Pb(111)/1L-TiS3 contact by r²SCAN+rVV10 with HSE06 band edges (remark: this method failed a lab check: a barrier's change between two contacts, against spectra) -> Schottky barrier Φn 0.195 eV, Schottky barrier Φp 0.920 eV
Zr(0001) on ThO2(111) (fluorite structure) by r²SCAN+rVV10 with HSE06 band edges -> Schottky barrier Φn 1.49 eV
Pt(110) (Fm-3m) contact to Li2Te(110) (Fm-3m), fit 3 by r²SCAN+rVV10 with HSE06 band edges (remark: this method failed a lab check: a barrier's change between two metals on one substrate) -> Schottky barrier Φn 1.46 eV, Schottky barrier Φp 1.46 eV
monolayer MoSSe (Se side down) on V(100) by r²SCAN+rVV10 with HSE06 band edges (remark: the sheet didn't stay whole; this method failed a lab check: a barrier's change between two contacts, against spectra) -> Schottky barrier Φn 1.18 eV, Schottky barrier Φp 0.770 eV